harmonic transition-state theory on rev-vdW-DF2 gives N2H4(ad) → 2 NH2(ad) on Ru(0001) (NH precoverage: 5.9 nm⁻²) (1.02 nm² cell) (remark: this method missed its lab check on clean surfaces' barriers; any barrier to entering the layer is left out) a log10 of the reaction probability per collision from the gas (300 °C, if the layer doesn't block it) of 0.0. r2SCAN meta-GGA gives an O atom (bonded to 1 In and 2 Zn at 1.90 to 2.16 Å) in amorphous In-Zn oxide (In:Zn = 1:1) (defect-free, quenched sample 4) (remark: such values missed their lab check; a learned potential made the glass) a quadrupole coupling C_Q of ¹⁷O of -2.74 MHz and a field-gradient asymmetry η of 0.66.